Simulation summary

rigid-ion Morse (force field) gives inverse spinel magnesium orthotitanate [No. 74] (+1.5% biaxial strain in the (010) plane) a volume of 11.2 Å³ per atom.
DFT-HSE06 gives Pb4HgS5 [I4] a computed lowest direct bandgap of 1.557 eV and a hole effective mass mh* harmonically averaged over directions of 0.339 m0.
DFT-HSE06 gives Mo2IrO6 [P-3m1] (at 2.5 GPa) (remark: not the ground state) a total magnetic moment per atom of 0.43 μ_B/atom.
DFT-PBEsol predicts that orthorhombic RuCuAl [No. 74] has a volume of 12.8 Å³ per atom.
DFT-HSE06 predicts that tetragonal AlGaS2Te [No. 78] has a volume of 26.0 Å³ per atom.
DFT-r2SCAN predicts that CsAgBr2F [I4/mmm] has a reflectance R at λ = 589 nm of 14.84 %, a n(589 nm) of 1.136, a k at 589 nm of 0.879, a n(193 nm) of 1.908 and a k at 193 nm of 0.341.
DFT-HSE06 gives zinc blende Si0.5Ge0.5 a computed lowest direct bandgap of 2.498 eV.
DFT-HSE06 gives rhombohedral calcium tungstate [No. 166] a computed lowest direct bandgap of 3.794 eV.
rMS-RPBEl gives FeIrPt6 [I4/mmm] (remark: doubtful: it includes the strain energy of another functional's geometry) a formation energy per atom of -0.12 eV per atom.
DFT-r2SCAN predicts that chalcopyrite zinc silicon arsenide (+2.4% uniaxial strain along [001]) has a hole effective mass mh* harmonically averaged over directions of 0.183 m0, a ΔE vs. the undeformed cell of 3.167 meV per atom and a uniaxial stress (+ tensile, − compressive) of 2.068 GPa.
DFT-HSE06 predicts that monoclinic Cu2Zn2F7 [No. 12] (on the lattice of Ag2Zn2F7) has a total magnetic moment per atom of 0.09 μ_B/atom.
DFT-r2SCAN gives tetragonal Zr3Pd5 [No. 123] (+0.75% uniaxial strain along [110]) a unit-cell parameter a of 3.474 angstrom, a lattice parameter c of 11.70 angstrom, a density of 9.475 g/cm^3, a mean nearest-neighbor separation of 2.792 angstrom, a shortest bond length from Pd to its first coordination sphere of 2.754 angstrom and a longest center-to-vertex distance in the Pd coordination polyhedron of 2.961 angstrom.